{"formula": "low-density amorphous structure of InGaZnO4 at 4.75 grams per cubic centimetre", "case": "O atom (bonded to 1 In and 2 Ga; 2.89 Å from the defect) at interstitial H (charge -1; as H on metal; nearest metals Ga at 1.6 Å, Ga at 2.0 Å, Ga at 2.8 Å, Zn at 3.3 Å and In at 3.4 Å)", "xc": "HSE06 on r2SCAN geometries", "remark": "such values missed their lab check; a learned potential made the glass; usually not the lowest form at this charge", "quadrupole coupling C_Q of ¹⁷O [MHz]": 5.01}